a learned potential, on slabs that it relaxed and DFT didn't run on RuNbO4 (space group I41md) finished: mean surface energy of the equilibrium shape, from slabs that a learned potential relaxed and DFT didn't = 1.506 J/m², share of the equilibrium shape on its main form of face, from slabs that a learned potential relaxed and DFT didn't = 52 %, flatness of the equilibrium shape, from slabs that a learned potential relaxed and DFT didn't = 1, elongation of the equilibrium shape, from slabs that a learned potential relaxed and DFT didn't = 1.28, sphericity of the equilibrium shape, from slabs that a learned potential relaxed and DFT didn't = 0.90
r²SCAN run on sodium yttrium tungsten oxide (NaYW₂O₈) (space group C2/m) finished: volume = 12.7 Å³ per atom
r²SCAN+U run on Ni₅ZrO₁₀B₂ (space group Pnma) finished: shear modulus = 78 GPa, Young's modulus = 205 GPa
r²SCAN run on Al₂Rb₂Sb₂O₇ (space group P3̄m1) finished: shear modulus = 26 GPa, Young's modulus = 67 GPa